{"formula": "an O vacancy near the interface of amorphous HfO2 on amorphous InGaZnO4", "case": "0.8 Å into the amorphous HfO2 from interface 1, at a site bonded to 1 Ga + 2 Hf + 1 Zn", "xc": "HISS", "remark": "one site in one model; one charge is only metastable; includes a wider rearrangement of the stack; not converged with the cell's size; the same calculation in HSE06 missed its lab check", "transition level above valence band of amorphous InGaZnO4 (+1/0) [eV]": 4.03}
{"formula": "gaseous c-C5F8⁻", "case": "doublet, anion of: octafluorocyclopentene", "xc": "ωB97X-D3(BJ)", "shortest C-F bond length [Å]": 1.359, "longest C-F bond length [Å]": 1.394, "shortest C-C bond length [Å]": 1.416, "longest C-C bond length [Å]": 1.562}
{"formula": "HfO2/SiO2 on Si(001)", "case": "O atom (bonded to 1 Si at 1.71 Å and 3 Hf at 2.27 to 2.33 Å; 2.0 Å into the amorphous HfO2 from the SiO2/HfO2 interface nearest the channel's upper face) in a stack", "xc": "HSE06 ΔSCF", "remark": "atoms' shifts narrowly missed their lab check; one small model of the interface; includes this model's interface dipole", "core-level O 1s binding-energy shift (relative to the mean line inside the amorphous SiO2 on the channel's upper face) [eV]": -0.22}
{"formula": "CH2CHC(O)CHCCHC on the (111) surface of rhodium", "xc": "rev-vdW-DF2", "remark": "this method missed its lab check", "formation energy (against CH4(g), H2O(g) and H2(g)) [eV]": 6.86}
{"formula": "baddeleyite (zirconia)", "case": "oxygen divacancy, charge +1, spin 1/2, on the O site with 4 Zr at a mean 2.21 Å and the O site with 3 Zr at a mean 2.09 Å, about C1 symmetry, nucleus: Zr with 7 O at 2.06 to 2.27 Å, 3.41 Å from the atom with the most spin", "xc": "HSE06", "remark": "hardly checked against measurements for such a metal; the orbital term is left out, and may be large; the isotropic part lacks core polarization", "axial ⁹¹Zr hyperfine coupling b (A∥ = a + 2b) [MHz]": -0.37}
{"formula": "bare α-quartz SiO2(0001), closed by siloxane bridges", "case": "band of the antisymmetric C-H stretch of CH2 bonded to C and N (mixed with the antisymmetric C-H stretch of CH3 bonded to N; the lower in wavenumber of 2 such; one mode per cell) at the reacting site after the step Hf(NEtMe)4 → Hf(NEtMe)3* + NEtMe*, 1.4 nm² cell", "xc": "r2SCAN+rVV10", "remark": "not checked against measurements; the product may have lower forms", "infrared intensity (per cell, field normal to the surface) [km/mol]": 13}
{"formula": "m-HfO2 (-212) twin boundary", "xc": "PBEsol", "remark": "not checked against measurements; the cut leaves faces that lie above the crystal's plain ones; may depend on the cell's size", "work of separation [J/m²]": 1.85}
{"formula": "N dangling bond (backed by three Ga) near the interface of Si3N4 on the polar faces of GaN", "case": "0.9 Å into the GaN from interface 2, the N face, (000-1), of GaN against Si3N4, total charge 0, reaction: N-H + H′2 → N-H′ + HH′", "xc": "RPBE", "remark": "one path at one site in one model; not checked against measurements", "energy of the initial state relative to the neutral passivated site alone and H2 in the gas [eV]": 0.51, "energy of the transition state relative to the neutral passivated site alone and H2 in the gas [eV]": 2.61, "energy of the final state relative to the neutral passivated site alone and H2 in the gas [eV]": 1.23}
{"formula": "Hf(OEt)4 adsorbed on Si(100)-(2×1), with one Cl on each dimer atom", "case": "coverage 0.42 per nm², reacted: HfC8H20O4Cl2 (with Cl2 from the surface, on Si)", "xc": "rev-vdW-DF2//r2SCAN+rVV10", "remark": "not checked against measurements; counts from the monomer, though the vapour can be largely dimers; other products may be lower", "reactive adsorption energy from the gas (negative if exothermic) [eV]": -1.10}
{"formula": "gas-phase dissociative electron attachment e⁻ + InMe2(SiMe3) → InMe2 + SiMe3⁻", "xc": "r2SCAN-D4//ωB97X-D3(BJ)", "remark": "not checked against measurements", "thermochemical threshold energy at 0 K [eV]": 1.72}
{"formula": "one arsenic atom incorporated on the niobium sublattice of NbSi2 at 3.3 Å below the silicon-terminated (10-12) face", "xc": "RPBE on rescaled rev-vdW-DF2 geometries", "remark": "the same calculation in rev-vdW-DF2 missed its lab check on pure metals; metastable, as a structure with a displaced host atom lies lower; reference state: metastable, as a structure with a displaced host atom lies lower", "segregation energy (from the like site 4.1 Å deep, negative if this site is favored) [eV]": -0.26}
{"formula": "a free-standing (101) film of 8 cation layers cut from polar orthorhombic (Pca21) Hf0.5Zr0.5O2", "case": "polar axis c, Hf and Zr in alternate planes, with 2 H2O taken up on each face per 37 Å² cell", "xc": "one-shot HSE06 on r2SCAN+rVV10 orbitals and geometries", "remark": "not checked against measurements; includes the effect of the field from its faces' net charge; it may have no barrier to the lower form; only metastable", "excess energy per surface area (mean of both faces, relative to the crystal and free H2O at 0 K) [J/m²]": 0.451, "energy relative to the bulk monoclinic (P21/c) phase and free H2O at 0 K [meV per cation]": 195.6}